First-principles data

Compound; Space group; Case; Functional; Frequency of the lowest Γ-point optical mode (negative values denote imaginary frequencies) [cm-1]
ScHfMn4; F-43m; -; PET-OMat-S (machine-learned potential); 131.5
L12 NbCo3; -; -1% isotropic strain within the (001) plane; PBE; 181.0